Calculated properties

crystal  space group  system  functional  result
Sn₃Si₇  #119  Al dopant on a Sn site (AlSn) (next to 4 Sn), x_Al = 16.7%  r2SCAN  DOS near EF (about ±0.4 eV) 0.119 states/eV per atom
Al₂B₃As₅  #8  C dopant on an As site (CAs) (site 4 of 5), 1 out of 15  PBEsol  energy of substitution 2.1 eV
Sc₇AlN₈  #65  -  LDA  unit-cell parameter a 6.208 Å; length of lattice vector b 17.59 Å; cell length c 3.109 Å
Ti₄AlSi₃  #6  -  PBE  DOS near EF (about ±0.4 eV) 0.514 states/eV per atom
CaMg₄O₅  #166  -  PBEsol  formation enthalpy -2.8 eV per atom
InBAs2  R3m  (11-20) surface, 5.7 Å film  PET-MAD-S 1.6 (machine-learned potential)  surface energy 0.3 J/m^2
In₂GaSb₃(100) slab  #119  6.8 Å thick layer  PET-OMat-S+D3(BJ) (machine-learned potential)  surface energy 0.6 J/m^2
HfZrSeS3  -  sheet  BLYP  ionization energy 5.9 eV
CuPt-ordered GaAlAs2  R3m  -  HSEsol  theoretical bandgap energy 1.4 eV
WTiO4  I-4m2  (100) surface, 3.9 Å film  PBE  DOS near EF (about ±0.2 eV) 0.504 states/eV per atom
TiIrO4  Cmmm  (010) surface, 9.8 Å film  PBE  mean distance to the closest neighbouring atom 1.944 Å; height difference between the highest and lowest nuclei in the film 9.057 Å; separation of the closest pair of atoms 1.826 Å
1T-hafnium disulphide  #164  sheet, 3 layers thick  PBE+D3(BJ)  electron affinity (EA) 5.2 eV